formula & functional & result \\
\hline
Ir Σ5(210) grain boundary with B at interstitial site 1 & r2SCAN (our DFT code, on a learned potential's structure, mesh ang: 28, transmission mesh ang: 130) & specific resistance 0.5 fΩ m² \\
B substituting for Si in plane 4 (site 1, 4 Si neighbors) at the a-Ti0.50Si0.50/Si interface, sample 1 & r2SCAN (VASP, relaxed, k points: 4) & segregation energy from the bulk -0.81 eV; shift of the electron barrier 0.587 eV; volume added by the dopant -11.7 Å³ \\